Calculations on a complex of magnesium at the zinc position and a missing zinc atom in wurtzite ZnO (charge +1, spin 3/2, about Cs symmetry, nucleus: Zn with 4 O at 1.94 to 2.01 Å, 3.97 Å from the atom with the most spin, mean of 2 alike) with r2SCAN on HSE06 geometries (remark: the isotropic part lacks core polarization) yield a ⁶⁷Zn isotropic hyperfine interaction A_iso of -6.59 MHz and a ⁶⁷Zn anisotropic hyperfine constant b (A∥ = a + 2b) of -0.66 MHz.